Calculated properties

compound; space group; method; result
cubic Co₃NiSi₈; Pm-3m, #221; r2SCAN; "mean Co Bader volume 13.3 Å³; mean Ni Bader volume 13.6 Å³; mean Si Bader volume 12.2 Å³"
rhombohedral La₈GeBi₃Te₄; R-3m, #166; r2SCAN+rVV10; "mean La Bader volume 24.9 Å³; mean Ge Bader volume 39.5 Å³; mean Bi Bader volume 45.4 Å³; mean Te Bader volume 44.2 Å³"
triclinic C₈H₁₆N₂O₃; P-1, #2; r2SCAN+rVV10; "mean C Bader volume 7.6 Å³; mean H Bader volume 5.3 Å³; mean O Bader volume 18.0 Å³; mean N Bader volume 13.2 Å³"
triclinic C₄H₁₆B₅NO₁₁; P1, #1; r2SCAN+rVV10; "mean C Bader volume 8.2 Å³; mean H Bader volume 4.3 Å³; mean B Bader volume 1.5 Å³; mean O Bader volume 17.0 Å³; mean N Bader volume 12.3 Å³"
tetragonal VCoRhGe; I-4m2, #119; r2SCAN; "mean V Bader volume 9.3 Å³; mean Co Bader volume 11.6 Å³; mean Rh Bader volume 16.0 Å³; mean Ge Bader volume 13.7 Å³"
TlCuSe; P4/nmm; r2SCAN+rVV10; "mean Tl Bader volume 29.2 Å³; mean Cu Bader volume 13.1 Å³; mean Se Bader volume 24.7 Å³"
monoclinic InSb₂Se; P2₁/m, #11; r2SCAN+rVV10; "mean In Bader volume 21.6 Å³; mean Sb Bader volume 30.7 Å³; mean Se Bader volume 31.2 Å³"
K4CePa3O12; Im-3m; r2SCAN; "mean K Bader volume 19.0 Å³; mean Ce Bader volume 15.7 Å³; mean Pa Bader volume 15.5 Å³; mean O Bader volume 16.1 Å³"
Ca2Rh3O8; C2/m; r2SCAN; "mean Ca Bader volume 12.5 Å³; mean Rh Bader volume 11.3 Å³; mean O Bader volume 13.2 Å³"
monoclinic Ca₄NS; P2/m, #10; r2SCAN+rVV10; "mean Ca Bader volume 20.3 Å³; mean N Bader volume 22.9 Å³; mean S Bader volume 34.0 Å³"
orthorhombic Ga(SH)S; Pna2₁, #33; r2SCAN; "mean Ga Bader volume 12.8 Å³; mean H Bader volume 5.4 Å³; mean S Bader volume 30.0 Å³"
trigonal AcBiSnO₆; P-31c, #163; r2SCAN; "mean Bi Bader volume 12.6 Å³; mean Ac Bader volume 23.1 Å³; mean Sn Bader volume 10.0 Å³; mean O Bader volume 15.9 Å³"
tetragonal Li₂Sc₂Au₂InAl; P-4m2, #115; r2SCAN; "mean Li Bader volume 3.5 Å³; mean Sc Bader volume 11.9 Å³; mean Au Bader volume 33.8 Å³; mean In Bader volume 25.4 Å³; mean Al Bader volume 13.7 Å³"
monoclinic SrPd₄As₆; C2/c, #15; r2SCAN; "mean Sr Bader volume 18.9 Å³; mean Pd Bader volume 19.8 Å³; mean As Bader volume 19.9 Å³"
Ba3Sr2; R-3m; r2SCAN; "mean Ba Bader volume 60.3 Å³; mean Sr Bader volume 69.7 Å³"
YTiSb; I4/mmm; r2SCAN; "mean Y Bader volume 17.7 Å³; mean Ti Bader volume 16.6 Å³; mean Sb Bader volume 37.3 Å³"
orthorhombic SrAlB₃O₇; Cmme, #67; r2SCAN; "mean Sr Bader volume 15.5 Å³; mean Al Bader volume 3.3 Å³; mean B Bader volume 1.2 Å³; mean O Bader volume 11.9 Å³"
monoclinic EuUBr₆; C2/c, #15; r2SCAN+rVV10; "mean Eu Bader volume 20.0 Å³; mean U Bader volume 20.5 Å³; mean Br Bader volume 41.3 Å³"
tetragonal CaSn₃; P4mm, #99; r2SCAN; "mean Ca Bader volume 14.6 Å³; mean Sn Bader volume 31.1 Å³"
tetragonal MgPd₅Ag₂; I4/mmm, #139; r2SCAN; "mean Mg Bader volume 5.4 Å³; mean Pd Bader volume 17.6 Å³; mean Ag Bader volume 15.6 Å³"
triclinic C₂₀H₁₈CdN₂O₁₀; P-1, #2; r2SCAN+rVV10; "mean N Bader volume 14.1 Å³; mean H Bader volume 4.5 Å³; mean Cd Bader volume 14.8 Å³; mean C Bader volume 9.3 Å³; mean O Bader volume 17.6 Å³"
orthorhombic Ba₂Zn₃Ge; Fmmm, #69; r2SCAN; "mean Ba Bader volume 29.7 Å³; mean Zn Bader volume 25.4 Å³; mean Ge Bader volume 32.8 Å³"
LuBi2O4I; P4/mmm; r2SCAN; "mean Lu Bader volume 11.8 Å³; mean Bi Bader volume 20.3 Å³; mean O Bader volume 13.3 Å³; mean I Bader volume 39.7 Å³"
orthorhombic LiCoP₃O₉; P2₁2₁2₁, #19; r2SCAN+U; "mean Li Bader volume 3.0 Å³; mean Co Bader volume 9.1 Å³; mean P Bader volume 2.8 Å³; mean O Bader volume 14.9 Å³"